Simulation summary

When Pb3Cd3SeS2Te3 (Cm) is calculated with SevenNet-0 (machine-learned potential), the volume is 28.1 Å³ per atom.
We ran LDA on the point defect In_Sn in Au5Sn (R32) (1 in 4) (remark: doubtful: it includes the strain energy of another functional's geometry) and found that its substitution energy is -0.15 eV.
When a sheet of BiSbTe3 (R3m) (3 layers) is calculated with PBE+D3(BJ) (remark: doubtful), the electron affinity is 4.42 eV.
We ran PBE on the neutral point defect Ga_i in GaAlN2 (P3m1) (36-atom cell) and found that its largest shift of a host atom is 1.119 Å.
When Na2LiF3(10-10) (P-3m1) (5.5 Å film) is calculated with PBE+D4, the ionization energy is 7.48 eV.
We ran WC on In2Ga4P3Sb3 (Pmm2) and found that its density of states within about 0.4 eV of the Fermi level is 0.045 states/eV per atom.
When the point defect Cl_S (site 3 of 4) in HfSnS4 (P3m1) (1 in 16) is calculated with LDA (remark: doubtful), the net spin moment of the cell is 0.290 μB and the largest spin moment on one atom is 0.042 μB.
We ran LDA on the (11-20) face of ZnGeN2 (zinc germanium nitride) (R3m) (6.4 Å film) and found that its electron affinity is 5.23 eV.
We ran r2SCAN on the (100) surface of Ag2PdSn (Pmmn) (7.0 Å film) and found that its surface energy is 0.85 J/m².
When Bi4Sb4Te3Se3 (Cm) is calculated with LDA, the computed band gap is 0.00 eV.
When MoCrC2(10-10) (P-3m1) (4.9 Å film) is calculated with r2SCAN (remark: doubtful), the density of states within about 0.2 eV of the Fermi level is 0.836 states/eV per atom.
We ran PBEsol on the point defect Sn_Sb (next to 1 Al and 3 B) in AlBSb2 (P3m1) (1 in 18) and found that its lattice constant a is 3.954 Å, its lattice constant c is 6.844 Å, its mean distance from the doped site to its 4 nearest neighbours is 2.444 Å and its change in volume per atom is -0.662 %.